Simulation summary

According to HSE06-D3(BJ)//r²SCAN+rVV10, the reaction H2 → H* + H* (opening one of the surface's Si-Si bonds) on Si(100)-(2×1), with one H on each dimer atom (1.18 nm² cell) (remark: not checked against measurements) has a reaction energy with the products still adsorbed, referenced to the separated reactants of -0.23 eV.